1. U4PdGa12 (space group Im-3m): r²SCAN net spin moment 0.0 μ_B/atom